Task: estimate the transition-state theory on HSE06-D3(BJ)//r2SCAN+rVV10 with a CCSD(T) cluster correction result for the etch step (*O)3SiH + HF(g) + HF(g) → (*O)2SiHF + *OH + HF(g) (HF breaking the Si-O back bond, with a second HF as the proton's relay) on α-cristobalite SiO2(101) with 4.9 Si-H per nm² (A_cell = 1.63 nm²) (remark: r2SCAN+rVV10 missed its lab check on barriers).
Answer: decadic logarithm of the barrier-crossing rate constant in s⁻¹ from the adsorbed state at 25 °C -5.8, decadic logarithm of the barrier-crossing rate constant in s⁻¹ from the adsorbed state at 250 °C 1.4 and decadic logarithm of the barrier-crossing rate constant in s⁻¹ from the adsorbed state at 600 °C 5.1

Q: What does transition-state theory on r2SCAN+rVV10 give for the reaction H* + H* → H2(g) (recombinative desorption) with one atom from each of two neighbouring top atoms that aren't dimerised (SiH-H and SiH-H) on H-covered Ge(001)-2×1, with its top layer of Si (in-plane supercell area 2.56 nm²) (remark: this method missed its lab check on barriers; a lower path may exist)?
A: The lg(k/s⁻¹) at 300 °C is -7.8, the lg(k/s⁻¹) at 400 °C is -4.3 and the lg(k/s⁻¹) at 500 °C is -1.7.

Task: estimate the transition-state theory on rev-vdW-DF2//r2SCAN+rVV10 result for the reaction SiCl3* + H* → SiCl2* + HCl(g) (elimination from an adsorbed fragment; the group's Cl leaves with the other site's H, and its Si atom bonds to that site) at two bonded surface atoms (Si-SiCl3 and Si-H) on otherwise H-passivated Si(110) surface (A_cell = 1.25 nm²) (remark: not checked against measurements).
Answer: log₁₀[k(400 °C)/s⁻¹] for the barrier-crossing step -7.0, log₁₀[k(600 °C)/s⁻¹] for the barrier-crossing step -2.2, log₁₀[k(800 °C)/s⁻¹] for the barrier-crossing step 0.7 and log₁₀[k(1000 °C)/s⁻¹] for the barrier-crossing step 2.8